DFT results

- MgCdZnS$_3$ (R3m), [11-20] axis strained uniaxially by +1%: DFT-HSE06 theoretical direct band gap 2.858 eV
- Li$_4$HgP$_2$ (R-3m): evGW0@r2SCAN theoretical direct band gap 2.547 eV
- AlSBr (Pmn2$_1$), in the unit cell of GaSBr: HSE06+D3 theoretical direct band gap 3.884 eV
- In$_4$Al$_2$AsPSb$_4$ (C2), at 1 GPa: MN12-SX theoretical direct band gap 0.465 eV